DFT results

ordered Fe2Ga0.5Al2.5(110) surface (P4/mmm), film thickness 6.2 Å; PBEsol+DMFT; maximum long-time d-shell magnetic moment in the paramagnetic phase: 1.631 μB; max. d-shell μ_inst: 2.170 μB; effective mass enhancement: 2.913
AgBiF4(101) surface (P4/mmm), film thickness 13.0 Å; HSE06; calculated Eg^dir: 4.115 eV
Y3ScO6 (R-3), Ta substituting for Sc (site 2 of 2), 1 in 4; PBEsol; total spin magnetic moment of the cell: 1.981 μB; maximum site-projected spin moment: 1.072 μB
ordered Zr0.5Ti2.5Pt2Ni (Pm); r²SCAN; density of states N(E) averaged over approximately EF ± 0.4 eV: 0.745 states/eV per atom
Mg2AgInS4 (Cm); r2SCAN+D4; calculated Eg^dir: 1.105 eV
Re2WNi12 (I4/m); r²SCAN; ΔHf: -0.04 eV per atom
YMn3Al2Ga2O12 (C2/m); mTASK (remark: not the ground state); total magnetic moment per atom: 0.60 μB/atom
Sc2As (P4/nmm); OFR2; calculated energy band gap: 0.00 eV
PtPdIn (C2/m); r²SCAN; lattice parameter a: 8.757 angstrom; lattice constant b: 4.129 angstrom; c-axis lattice parameter: 5.670 angstrom; mass density: 13.88 g/cm3; mean distance to the closest neighbouring atom: 2.771 angstrom; cell angle beta (conventional cell): 103.7 °
PtNi3O6 (R3); r2SCAN+rVV10; maximum site-projected spin moment: 1.607 μB
titanium monosilicide (Cmcm); LDA; calculated energy band gap: 0.00 eV [expt.: TiSi (Pnma): band gap = 0 eV (metallic, no gap)]
BaPd5 (P6/mmm), Cd dopant on a Pd site (6-fold site), 1 of 30 replaced; r²SCAN; lattice parameter a: 5.564 angstrom; c-axis lattice parameter: 4.361 angstrom; average bond length at the dopant site (6 nearest neighbors): 2.738 angstrom; relative change in volume per atom: 0.869 %
ordered Zr0.5Ti0.5As (R3m); GAM; density of states N(E) averaged over approximately EF ± 0.4 eV: 0.390 states/eV per atom
PdSnSe4 (C2/m), N dopant on a Se site (next to 2 Pd and 1 Sn), 1 of 24 replaced; SCAN+rVV10; ΔE_sub: 3.12 eV
SrHN (Cmcm), (010) surface, 12.6 Å film; MACE-MPA-0 (machine-learned potential); surface energy γ: 0.59 J m-2
Ba2Au6Ge3 (P31m), neutral Au self-interstitial, simulation box of 33 atoms; r²SCAN; largest displacement of a host atom: 0.187 angstrom
Nb3MoCo8 (P3m1); PET-OMat-S (machine-learned potential); elastic constant C44: 75.99 GPa; Poisson's ratio (Voigt–Reuss–Hill average): 0.293
Ta3GaN (Cmcm); r²SCAN; density of states N(E) averaged over approximately EF ± 0.4 eV: 0.384 states/eV per atom; arithmetic mean of the Voigt and Reuss shear moduli: 107.3 GPa; isotropic Young's modulus in the Voigt–Reuss–Hill (VRH) scheme: 281.2 GPa; Poisson's ratio (Voigt–Reuss–Hill average): 0.310; polycrystalline longitudinal sound velocity: 5.168 km s⁻¹; polycrystalline transverse sound velocity: 2.712 km s⁻¹
Ta2WMo2 (Fmm2); EAM (force field) (remark: without LO-TO splitting); maximum zone-center phonon frequency (no LO-TO splitting): 234 cm^-1
alpha-polonium; WC; B0: 52 GPa
V8Au2AlSiB4 (Imm2); r2SCAN+D3(BJ); mean atomic volume: 12.2 Å3/atom
Sr2Pt4PdGa3 (P-4m2), neutral Pt vacancy (site 3 of 3), 30-atom cell; r2SCAN+SOC; density of states N(E) averaged over approximately EF ± 0.4 eV: 0.406 states/eV per atom
Ti2TaRu6Al3 (P-3m1), neutral vacant Ru site (next to 4 Al, 3 Ta and 1 Ti), simulation box of 36 atoms; r²SCAN; average outward movement of the atoms coordinating the defect site: -0.022 angstrom; largest displacement of a host atom: 0.066 angstrom
Cs2AgCl7 (C2/m), neutral Cl vacancy (2-fold site), 30-atom cell; r²SCAN; average outward movement of the atoms coordinating the defect site: 0.383 angstrom; largest displacement of a host atom: 0.383 angstrom